Calculated properties

We ran DFT (r2SCAN) on hexagonal AlAuMg (space group P-62m, hexagonal) and found that its average atomic basin volume of magnesium from Bader analysis is 6.3 Å³, its average atomic basin volume of gold from Bader analysis is 37.9 Å³ and its average atomic basin volume of aluminum from Bader analysis is 9.8 Å³.

When monoclinic C6H4IN3 (space group P21/c, monoclinic) is calculated with r²SCAN+rVV10, the average atomic basin volume of carbon from Bader analysis is 10.4 Å³, the average atomic basin volume of hydrogen from Bader analysis is 5.9 Å³, the average atomic basin volume of nitrogen from Bader analysis is 12.6 Å³ and the average atomic basin volume of iodine from Bader analysis is 40.7 Å³.

We ran r²SCAN+rVV10 on monoclinic Zn(HSeO3)2·2H2O (space group P21/c, monoclinic) and found that its average atomic basin volume of zinc from Bader analysis is 8.8 Å³, its average atomic basin volume of hydrogen from Bader analysis is 1.7 Å³, its average atomic basin volume of selenium from Bader analysis is 15.2 Å³ and its average atomic basin volume of oxygen from Bader analysis is 15.4 Å³.

We ran DFT (r2SCAN) on Mg5Sn2 (space group Ibam) and found that its average atomic basin volume of magnesium from Bader analysis is 9.3 Å³ and its average atomic basin volume of tin from Bader analysis is 57.5 Å³.

When orthorhombic PtNiY2Si4 (space group Amm2, orthorhombic) is calculated with DFT (r2SCAN), the average atomic basin volume of yttrium from Bader analysis is 14.9 Å³, the average atomic basin volume of nickel from Bader analysis is 15.3 Å³, the average atomic basin volume of platinum from Bader analysis is 25.1 Å³ and the average atomic basin volume of silicon from Bader analysis is 16.6 Å³.

When monoclinic SnY6P2S3 (space group C2/m, monoclinic) is calculated with DFT (r2SCAN), the average atomic basin volume of yttrium from Bader analysis is 15.6 Å³, the average atomic basin volume of tin from Bader analysis is 37.3 Å³, the average atomic basin volume of phosphorus from Bader analysis is 30.9 Å³ and the average atomic basin volume of sulfur from Bader analysis is 28.9 Å³.

When Ti5Ni2Zn4 (space group Pbam) is calculated with DFT (r2SCAN), the average atomic basin volume of titanium from Bader analysis is 11.3 Å³, the average atomic basin volume of nickel from Bader analysis is 16.4 Å³ and the average atomic basin volume of zinc from Bader analysis is 17.7 Å³.

When monoclinic Ga2Hg3I2 (space group P2/m, monoclinic) is calculated with r²SCAN+rVV10, the average atomic basin volume of mercury from Bader analysis is 33.1 Å³, the average atomic basin volume of gallium from Bader analysis is 20.0 Å³ and the average atomic basin volume of iodine from Bader analysis is 41.1 Å³.

When tetragonal Al3CuCa (space group I4mm, tetragonal) is calculated with DFT (r2SCAN), the average atomic basin volume of calcium from Bader analysis is 14.1 Å³, the average atomic basin volume of copper from Bader analysis is 27.3 Å³ and the average atomic basin volume of aluminum from Bader analysis is 17.7 Å³.

We ran DFT (r2SCAN) on CaLa3Co (space group C2/m) and found that its average atomic basin volume of calcium from Bader analysis is 28.4 Å³, its average atomic basin volume of lanthanum from Bader analysis is 40.8 Å³ and its average atomic basin volume of cobalt from Bader analysis is 26.9 Å³.

When rhombohedral CoMgF6 (space group R-3, rhombohedral) is calculated with r²SCAN+U, the average atomic basin volume of magnesium from Bader analysis is 4.6 Å³, the average atomic basin volume of cobalt from Bader analysis is 6.1 Å³ and the average atomic basin volume of fluorine from Bader analysis is 13.1 Å³.

We ran DFT (r2SCAN) on monoclinic Al22Mg7O40 (space group Cm, monoclinic) and found that its average atomic basin volume of magnesium from Bader analysis is 4.7 Å³, its average atomic basin volume of aluminum from Bader analysis is 3.3 Å³ and its average atomic basin volume of oxygen from Bader analysis is 13.5 Å³.

When Y3ScRh8 (space group R3m) is calculated with DFT (r2SCAN), the average atomic basin volume of yttrium from Bader analysis is 14.5 Å³, the average atomic basin volume of scandium from Bader analysis is 11.4 Å³ and the average atomic basin volume of rhodium from Bader analysis is 19.0 Å³.

We ran DFT (r2SCAN) on orthorhombic Ga5Rh4Y2 (space group Fmmm, orthorhombic) and found that its average atomic basin volume of yttrium from Bader analysis is 16.3 Å³, its average atomic basin volume of rhodium from Bader analysis is 21.2 Å³ and its average atomic basin volume of gallium from Bader analysis is 15.7 Å³.

When Zr2VNi4As4 (space group Pm) is calculated with DFT (r2SCAN), the average atomic basin volume of zirconium from Bader analysis is 13.3 Å³, the average atomic basin volume of vanadium from Bader analysis is 10.8 Å³, the average atomic basin volume of nickel from Bader analysis is 12.8 Å³ and the average atomic basin volume of arsenic from Bader analysis is 19.9 Å³.

We ran r²SCAN+rVV10 on Ba3SrTe4 (space group Cmmm) and found that its average atomic basin volume of barium from Bader analysis is 29.4 Å³, its average atomic basin volume of strontium from Bader analysis is 21.7 Å³ and its average atomic basin volume of tellurium from Bader analysis is 55.8 Å³.